r2SCAN+U run on La3Cr2AmV2O12 (P2, monoclinic) finished: mean Bader basin volume V_Bader of La = 17.4 Å^3, mean Bader basin volume V_Bader of Cr = 7.2 Å^3, mean Bader basin volume V_Bader of Am = 17.2 Å^3, mean Bader basin volume V_Bader of V = 7.3 Å^3, mean Bader basin volume V_Bader of O = 11.5 Å^3
DFT (r2SCAN) run on TiVGaC (P-3m1, trigonal) finished: mean Bader basin volume V_Bader of Ti = 9.4 Å^3, mean Bader basin volume V_Bader of V = 9.7 Å^3, mean Bader basin volume V_Bader of Ga = 19.8 Å^3, mean Bader basin volume V_Bader of C = 11.7 Å^3
DFT (r2SCAN) run on Pt5Zn2Ga (Pbam, orthorhombic) finished: mean Bader basin volume V_Bader of Pt = 17.4 Å^3, mean Bader basin volume V_Bader of Zn = 9.8 Å^3, mean Bader basin volume V_Bader of Ga = 10.1 Å^3
DFT (r2SCAN) run on Ti2CoRhSb2 (Pm) finished: mean Bader basin volume V_Bader of Ti = 10.9 Å^3, mean Bader basin volume V_Bader of Co = 15.8 Å^3, mean Bader basin volume V_Bader of Rh = 21.1 Å^3, mean Bader basin volume V_Bader of Sb = 24.2 Å^3
r2SCAN+rVV10 run on Y2NiTe (R3m, rhombohedral) finished: mean Bader basin volume V_Bader of Y = 17.1 Å^3, mean Bader basin volume V_Bader of Ni = 28.7 Å^3, mean Bader basin volume V_Bader of Te = 39.3 Å^3
DFT (r2SCAN) run on hexagonal yttrium sulfide fluoride finished: mean Bader basin volume V_Bader of Y = 13.7 Å^3, mean Bader basin volume V_Bader of S = 32.3 Å^3, mean Bader basin volume V_Bader of F = 13.3 Å^3
DFT (r2SCAN) run on La3ScZn4 (P4/mmm, tetragonal) finished: mean Bader basin volume V_Bader of La = 25.4 Å^3, mean Bader basin volume V_Bader of Sc = 13.2 Å^3, mean Bader basin volume V_Bader of Zn = 26.1 Å^3
DFT (r2SCAN) run on BaScSn (P4/nmm, tetragonal) finished: mean Bader basin volume V_Bader of Ba = 33.6 Å^3, mean Bader basin volume V_Bader of Sc = 15.9 Å^3, mean Bader basin volume V_Bader of Sn = 54.0 Å^3
DFT (r2SCAN) run on Y3RhPd2 (Cmmm, orthorhombic) finished: mean Bader basin volume V_Bader of Y = 15.2 Å^3, mean Bader basin volume V_Bader of Rh = 26.9 Å^3, mean Bader basin volume V_Bader of Pd = 26.5 Å^3
DFT (r2SCAN) run on Ca3CuGa3 (C2/m) finished: mean Bader basin volume V_Bader of Ca = 15.5 Å^3, mean Bader basin volume V_Bader of Cu = 21.5 Å^3, mean Bader basin volume V_Bader of Ga = 31.7 Å^3
r2SCAN+rVV10 run on ordered Ta0.8Nb0.2Se2 (R3m, rhombohedral) finished: mean Bader basin volume V_Bader of Ta = 14.0 Å^3, mean Bader basin volume V_Bader of Nb = 13.9 Å^3, mean Bader basin volume V_Bader of Se = 26.6 Å^3
r2SCAN+rVV10 run on FeN2Se2 (C2/m, monoclinic) finished: mean Bader basin volume V_Bader of Fe = 10.0 Å^3, mean Bader basin volume V_Bader of N = 17.5 Å^3, mean Bader basin volume V_Bader of Se = 27.0 Å^3